Computed values

Task: estimate the PBEsol ΔSCF on r2SCAN+rVV10 geometries result for a surface O atom (bonded to 3 Y; 0.3 Å below the surface's top heavy atom) of fluorinated bixbyite Y2O3(111) with a surface F density of 9.3 × 10¹⁴ cm⁻² (remark: its lab check passed, but had no case like this; one of several forms of this termination).
Answer: core-level O 1s binding energy (from the vacuum level, calibrated to one measured line) 534.02 eV and core-level O 1s binding-energy shift (relative to the substrate's own line) -0.12 eV

Task: estimate the DFT-r2SCAN result for a Ga atom (neighbours O at 1.86, 1.89, 1.98 and 2.03 Å; H at 1.69 Å; nearest metal Ga at 2.96 Å; 1.69 Å from the defect) at an O vacancy holding one H (charge +1; as H on metal; the missing O was bonded to 1 In and 3 Ga; nearest metals Ga at 2.0 Å, In at 2.3 Å, Ga at 2.4 Å, Ga at 2.9 Å and In at 3.6 Å) in amorphous In-Ga oxide (In:Ga = 1:5) (remark: not checked against measurements; a learned potential made the glass; without the cell's charged background, about 0.2 eV higher per unit of positive charge; with the core hole its sign may differ).
Answer: initial-state Ga 1s binding-energy shift (relative to its element's mean in the defect-free film) 0.16 eV and initial-state Ga 1s binding-energy shift (relative to the same atom without the defect) 0.03 eV

Q: What does r2SCAN-D4//ωB97X-D3(BJ) give for the gas-phase dissociative electron attachment e⁻ + Hf(MeCp)(NMe2) → Hf(NMe2) + MeCp⁻ (remark: not checked against measurements; a ground state's spin is unsure)?
A: The thermochemical threshold energy at 0 K is 2.59 eV.

Task: estimate the r2SCAN-D4//ωB97X-D3(BJ) result for gaseous SnCl4(thf) (name: tetrachloro(tetrahydrofuran)tin) (remark: not checked against measurements).
Answer: vertical ionization energy 9.81 eV, adiabatic ionization energy (the cation is in loosely held pieces) 9.10 eV, vertical electron affinity 0.96 eV, adiabatic electron affinity (the anion is in loosely held pieces) 2.32 eV and anion vertical detachment energy (the anion is in loosely held pieces) 3.84 eV

Q: What does LAK on r2SCAN geometries give for an O atom (of a hydroxyl; neighbours Ga at 1.84 Å (which has 4 O), In at 2.20 Å (6 O); H at 0.967 Å; 0.97 Å from the defect) at interstitial H (charge -1; as a hydroxyl; nearest metals Ga at 2.5 Å, Zn at 2.7 Å, In at 2.7 Å, Zn at 3.1 Å and In at 3.2 Å) in In-Ga-Zn oxide (amorphous, 4:1:1 metal atomic ratio) (remark: such values missed their lab check; a learned potential made the glass; it may ionize in a larger cell; metals trap two of the electrons, and in HSE06 such forms are almost never as stable as charge +1; the sign means little, as η is near 1)?
A: The quadrupole coupling C_Q of ¹⁷O is -7.46 MHz and the field-gradient asymmetry η is 0.89.

Task: estimate the r2SCAN + one-dimensional multiphonon theory with HSE06 coupling result for Si on Zr's site in monoclinic ZrO2 (P21/c) (net spin 1 μB at charge +1 and 0 μB at charge 0, in a metastable form at charge +1) (remark: the host also self-traps holes; from an extrapolated curve; near or past the s-wave limit, so it only shows fast capture; such values missed their lab check badly, and real capture can be far faster).
Answer: direct multiphonon capture cross-section at 300 K (hole capture at charge 0) 1.6e-18 cm²

Q: What does r2SCAN-D4//ωB97X-D3(BJ) give for the gas-phase ion-pair formation e⁻ + RuCp(CO) → RuCp⁻ + CO⁺ + e⁻ (remark: not checked against measurements; a ground state's spin is unsure)?
A: The thermochemical threshold energy at 0 K is 15.94 eV.

Q: What does one-shot HSE06 on r2SCAN+rVV10 orbitals and geometries give for a free-standing (100) film of 4 cation layers cut from body-centred tetragonal (P42/mnm) AlN (orientation given in the axes of a 5.3 × 5.3 × 3.1 Å cell, both faces clean) (remark: not checked against measurements; the k-mesh can miss a band edge)?
A: The ionisation energy (mean of both faces) is 6.37 eV, the electron affinity (mean of both faces) is 2.03 eV and the calculated band gap (counting any surface states) is 4.3 eV.

Q: What does r2SCAN+rVV10 give for wurtzite-structure AlN with 16.7% of its cation sites occupied by La (film orientation (0001), -2% biaxial strain, Al40La8N48 simulation cell, one quasi-random structure) (remark: this method missed its lab check)?
A: The optical permittivity perpendicular to c is 5.13 and the optical permittivity along c is 5.30.

Q: What does DD-PBE0 on HSE06 geometries give for interstitial N next to interstitial N in 4H-SiC (P63mc) (4H polytype, charge +1, spin 1/2, about C1 symmetry, nucleus: N with 1 C at 1.39 Å and 2 Si at 1.67 to 1.73 Å, part of the defect, 2.14 Å from the atom with the most spin) (remark: this charge is never the stable one)?
A: The isotropic ¹⁴N hyperfine coupling a is 5.07 MHz, the axial ¹⁴N hyperfine coupling b (A∥ = a + 2b) is 8.83 MHz, the quadrupole coupling eQVzz/h of ¹⁴N is 2.24 MHz and the net spin on the atom (in its Voronoi cell) is 0.159 electrons.

Q: What does r2SCAN+rVV10 give for the etch step (*O)2Si(OH)2 + HCOOH(g) → (*O)Si(OCHO)(OH)2 + *OH (HCOOH breaking the Si-O back bond) on hydroxylated (0001) surface of α-quartz SiO2 with 9.7 geminal Si-OH groups per nm² (simulation box with 1.44 nm² in-plane area)?
A: The highest occupied level of the slab (before the step, relative to vacuum) is -8.38 eV, the lowest unoccupied level of the slab (before the step, relative to vacuum) is -1.92 eV and the change in the cell's outward dipole (at the transition state, from the surface before the step) is 0.08 e Å.

Q: What does B3LYP-D4/C-PCM give for transition state 2 of the aqueous-phase Si(OSiH3)(OH)2-OSiH3 + HF reaction (Si–O scission, cluster model of SiO2) (3 further explicit waters, etchant at 1 mol/L, associative path; at this point: H transfer)?
A: The Si-O distance (bond to the leaving group) is 1.815 Å and the magnitude of the imaginary frequency is 437 cm-1.

Q: What does ωB97X-D3(BJ) give for gaseous GeMe2Cl (name: chlorodimethylgermanium)?
A: The zero-point energy is 2.026 eV.

Q: What does scalar-relativistic LDA give for a neutral C atom interacting with a neutral I atom in vacuum (energies in the center-of-mass system, collision at zero impact parameter, lowest state found) (remark: not checked against measurements)?
A: The distance of closest approach (at 1 eV) is 1.511 Å, the distance of closest approach (at 3 eV) is 1.455 Å, the distance of closest approach (at 10 eV) is 1.330 Å, the distance of closest approach (at 30 eV) is 1.151 Å, the distance of closest approach (at 100 eV) is 0.893 Å and the distance of closest approach (at 300 eV) is 0.653 Å.

Q: What does transition-state theory with Eckart tunneling on PW6B95-D3(BJ)//ωB97X-D3(BJ) give for the gas-phase reaction Mo(CO)5 + C6H5OH → MoH(OC6H5)(CO)5 (second reactant: a molecular model of a phenolic hydroxyl; surface modeled: an oxidised carbon mask, or a resist) (remark: not checked against measurements)?
A: The log10 of the rate constant in cm³ molecule⁻¹ s⁻¹ (100 °C, high-pressure limit) is -27.9, the log10 of the rate constant in cm³ molecule⁻¹ s⁻¹ (200 °C, high-pressure limit) is -25.2, the log10 of the rate constant in cm³ molecule⁻¹ s⁻¹ (300 °C, high-pressure limit) is -23.5 and the log10 of the rate constant in cm³ molecule⁻¹ s⁻¹ (400 °C, high-pressure limit) is -22.2.

Q: What does DFT-PBEsol give for Ru2 cluster adsorbed on graphene (not reacted with the substrate) (remark: the same calculation in r2SCAN+rVV10 missed its lab check)?
A: The energy of the heaped or upright form less the flat-lying form is 0.23 eV.